Calculated properties

When N on O's site in amorphous InGaZnO4 (cooled at 3 K/ps) (at an O site originally bonded to Ga at 1.85 Å, Zn at 1.97 Å, Zn at 2.14 Å, In at 2.21 Å) is calculated with HSE (remark: a learned potential made the glass; not checked against measurements, and a related check on crystals missed; a single hole may be bound too weakly; one site in one model; includes a lasting rearrangement of the glass), the transition level below conduction band (+1/0) is 1.17 eV and the transition level above valence band (+1/0) is 1.37 eV.

We ran r2SCAN+rVV10 on the reaction Ta(NMe2)5 → C10H29N5Ta* + H* (by C-H scission; Ta(NMe2)5 = pentakis(dimethylamido)tantalum) at a full inhibitor layer of aniline (bound by aniline → C6H6N* + ½ H2; 1.9 per nm²) on Ru(0001) (clean surface) (surface cell area 1.57 nm²) (remark: not checked against measurements; a product has no bond to the surface, and might desorb) and found that its reaction energy (from the separated reactants to the adsorbed products) is -0.51 eV.

When O vacancy decorated with 2 H atoms near the amorphous HfO₂/amorphous InGa₃Zn₂O₈ interface (at a depth of 2.5 Å in amorphous InGa₃Zn₂O₈ from interface 1) is calculated with HISS (remark: one site in one model; a metastable level in HSE06; the glass itself may hold the carrier; the same calculation in HSE06 missed its lab check), the transition level above valence band of amorphous InGa3Zn2O8 (+1/0) is 3.56 eV.

When an O atom (bonded to 1 In and 2 Zn; 3.96 Å from the defect) at an O vacancy (charge +2; the missing O was bonded to 2 In, 1 Ga and 1 Zn; nearest metals Zn at 2.2 Å, Ga at 2.4 Å, In at 2.4 Å, In at 2.6 Å and Zn at 3.5 Å) in In-Ga-Zn oxide (amorphous, 2:1:1 metal atomic ratio) is calculated with LAK on r2SCAN geometries (remark: such values missed their lab check; a learned potential made the glass; the sign means little, as η is near 1), the quadrupole coupling C_Q of ¹⁷O is 4.18 MHz.

When polar orthorhombic (Pca21) Hf0.5Zr0.5O2 with Al on 12.5% of the cation sites and compensating vacancies on 3.12% of the O sites (stress-free, one quasi-random Hf14Zr14Al4O62 cell, single domain, axis 1 the long one and 3 along the polarization as counted from fluorite) is calculated with GGA-PBEsol (remark: not checked against measurements; a more distorted form of the stress-free polar phase is lower; linear only in small strains), the elastic constant C11 is 294 GPa, the elastic constant C22 is 354 GPa, the elastic constant C33 is 340 GPa, the elastic constant C23 is 114 GPa, the elastic constant C13 is 93 GPa and the elastic constant C12 is 116 GPa.

We ran HSE06-D3(BJ)//r2SCAN+rVV10 on the reaction O-H* + Si2Cl6 → O-SiCl3* + SiHCl3 (first ligand exchange; SiCl3 = trichlorosilyl) on α-cristobalite SiO2(101) with 4.9 single silanols per nm² (1.63 nm² cell) and found that its calculated gap of the thin slab with its surface states (before the step) is 7.75 eV, its highest occupied level of the slab (before the step, relative to vacuum) is -9.19 eV, its lowest unoccupied level of the slab (before the step, relative to vacuum) is -1.44 eV, its calculated gap of the thin slab with its surface states (at the transition state) is 4.45 eV, its calculated gap of the thin slab with its surface states (after the step, with any gaseous product gone) is 7.53 eV and its highest occupied level of the slab (after the step, with any gaseous product gone, relative to vacuum) is -8.91 eV.

We ran r2SCAN-D4//ωB97X-D3(BJ) on the gas-phase ion-pair formation e⁻ + MoO2(OMe)2 → MoO2(OMe)⁻ + OCH3⁺ (rearranged) + e⁻ (remark: not checked against measurements) and found that its thermochemical threshold energy at 0 K is 9.99 eV.

We ran r²SCAN on Au diffusion along the Σ5(210)[001] STGB in fcc Cu (remark: this method missed its lab check) and found that its migration barrier of the pair of substitutional Au and a vacancy on Cu sites (along [001]) is 1.00 eV, its migration barrier of the pair of substitutional Au and a vacancy on Cu sites (along [1-20]) is 1.00 eV, its migration barrier of the Au interstitial or interstitialcy (along [001]) is 1.29 eV and its migration barrier of the Au interstitial or interstitialcy (along [1-20]) is 1.48 eV.

When a neutral He atom interacting with a neutral Li atom in vacuum (ΔE = E_pair − ΣE_atom, lowest electronic state identified) is calculated with scalar-relativistic CCSD(T) (remark: not checked against measurements), the interaction energy (1.2 Å apart) is 1.421 eV, the interaction energy (1.3 Å apart) is 0.973 eV, the interaction energy (1.4 Å apart) is 0.701 eV, the interaction energy (1.5 Å apart) is 0.536 eV, the interaction energy (1.6 Å apart) is 0.433 eV and the interaction energy (1.8 Å apart) is 0.319 eV.

We ran ωB97M-V//r2SCAN+rVV10 on atomic O on the hydroxylated (001) face of monoclinic HfO₂, 7.6 bridging OH per nm² (adsorbate surface density 0.95 × 10¹⁸ m⁻²) (remark: not checked against measurements) and found that its adsorption energy (negative if bound) is -2.21 eV and its adsorption energy (against half a free O2 molecule) is 0.47 eV.

We ran r²SCAN on an O atom (bonded to 1 In, 1 Ga and 2 Zn; 2.75 Å from the defect) at an O vacancy holding one H (charge +1; as H on metal; the missing O was bonded to 1 In and 2 Ga; nearest metals Ga at 1.8 Å, In at 2.2 Å, Ga at 2.9 Å, Ga at 3.4 Å and Ga at 3.6 Å) in In-Ga-Zn oxide (amorphous, 2:3:1 metal atomic ratio) (remark: such values missed their lab check; a learned potential made the glass; includes a lasting rearrangement of the glass) and found that its quadrupole coupling C_Q of ¹⁷O is 4.53 MHz and its field-gradient asymmetry η is 0.23.

When the gas-phase reaction Hf(CH3O)(MeCp)2(CH3) + SiH3OH → Hf(OSiH3)(CH3O)(MeCp)2 + CH4 (second reactant: a molecular model of a lone silanol, in its smallest model; surface modeled: silica) is calculated with ωB97X-D3(BJ), the Hf-C distance (reacting bond in the first reactant) is 2.27 Å, the Hf-C Mayer bond order (reacting bond in the first reactant) is 1.07, the Hirshfeld charge on the Hf in the first reactant is 0.56 e, the H-O distance (reacting bond in the second reactant) is 0.96 Å and the H-O Mayer bond order (reacting bond in the second reactant) is 0.94.

We ran r²SCAN on an O vacancy with added H near the interface of amorphous Al2O3 on bixbyite In2O3(001) (5.2 Å into the amorphous Al2O3 from interface 1) (remark: one site in one model; the passivant doesn't stay bonded at the defect; this method missed its lab check) and found that its O-H bond length (charge state +3) is 0.965 Å, its harmonic O-H stretch wavenumber (charge state +3) is 3699 cm-1, its anharmonic O-H stretch wavenumber (charge state +3) is 3485 cm-1, its harmonic O-D stretch wavenumber (charge state +3) is 2693 cm-1 and its anharmonic O-D stretch wavenumber (charge state +3) is 2579 cm-1.

We ran rev-vdW-DF2 on Ru substituting for one Si atom at a depth of 2.5 Å in Ni/Si-terminated NiSi(111) (indexed with b < a < c, Ru off-site after relaxation) (remark: a whole plane shifted sideways, so it may depend on the slab's size) and found that its height of Ru above the clean surface's top atoms is -1.54 Å, its displacement of Ru from the lattice site is 1.19 Å, its distance from Ru to the nearest Si is 2.37 Å, its distance from Ru to the nearest Ni is 2.42 Å, its Bader charge of Ru is -0.53 e and its largest displacement of a host atom is 0.84 Å.

We ran r2SCAN+rVV10 on the etch step (*Si)3SiCl + Cl2(g) → (*Si)2SiCl2 + *SiCl (Cl2 breaking the Si-Si back bond) on Si(111) whose top-layer Si atoms each carry one H (1.15 nm² supercell) (remark: a ligand bridges two atoms, which the equation doesn't show; other bonds change too) and found that its zero-point correction to the reaction energy (from the separated reactants to the product) is 0.03 eV.

We ran HSE06 (relaxed in HSE06) + transition-state theory with r2SCAN prefactors on interstitial H in amorphous Ga2O3 (180-atom sample no. 3) (remark: a learned potential made the glass; the activation energy is too high, to judge by measurements) and found that its log10 of the defect's diffusivity in cm²/s (charge +1, at 100 °C) is -18.1, its log10 of the defect's diffusivity in cm²/s (charge +1, at 200 °C) is -14.6, its log10 of the defect's diffusivity in cm²/s (charge +1, at 300 °C) is -12.3 and its log10 of the defect's diffusivity in cm²/s (charge +1, at 400 °C) is -10.7.